First-principles data

(0 0 1) YPdPt2 surface (P4/mmm), outermost layer YPd, subsurface 2 Pt; DFT (r2SCAN); work function 3.7 eV
(0 0 1) Ca2Mn3CuGe4 surface (P-4m2), outermost layer Ca, subsurface Ge and MnCu; DFT (r2SCAN); work function 2.4 eV
(0001) MnNb3S6 surface (P6322), outermost layer Mn, subsurface 3 S; DFT (r2SCAN); work function 3.1 eV
(1 1 0) La2Pd4Pt2B surface (I4/mmm), outermost layer Pd, subsurface 2 La; DFT (r2SCAN); work function 3.2 eV
(1 0 1) MnPt4Zn3 surface (I4/mmm), outermost layer Pt, subsurface Zn, Pt and Mn; DFT (r2SCAN); work function 4.8 eV
BaPdSn (P21/c), (010) surface, ending in Pd over BaSn; DFT (r2SCAN); work function 3.2 eV
(10-11) TiTaC2 surface (R-3m), outermost layer Ti, subsurface C; DFT (r2SCAN); work function 3.1 eV
CaCr2Al10 (P4/nmm), (110) surface, ending in Al over Al and 2 Al; DFT (r2SCAN); work function 4.3 eV
Zn2GeSiP4 (I-4), (101) surface, ending in Zn over P and Ge; DFT (r2SCAN); work function 4.7 eV
(11-23) CaAu3Al7 surface (R-3c), outermost layer Al, subsurface 2 Al; DFT (r2SCAN); work function 4.3 eV
(0 0 1) FeSeS surface (Pmn21), outermost layer Se, subsurface Fe; DFT (r2SCAN); work function 5.5 eV
(1 1 1) thiospinel CuV2S4 surface, outermost layer Cu, subsurface 4 S; DFT (r2SCAN); work function 5.6 eV
(1 1 1) Nb2C surface (Pbcn), outermost layer Nb, subsurface Nb, Nb and 2 C; DFT (r2SCAN); work function 3.5 eV
(1 1 2) D022 NbAl3 surface, outermost layer NbAl3, subsurface NbAl3; DFT (r2SCAN); work function 4.3 eV
(1 0 1) Hf2Ag surface (I4/mmm), outermost layer half a plane of Ag, subsurface Hf; DFT (r2SCAN); work function 3.8 eV
(0 0 1) HfZr5N5 surface (C2/m), outermost layer Zr, subsurface ZrN; DFT (r2SCAN); work function 3.0 eV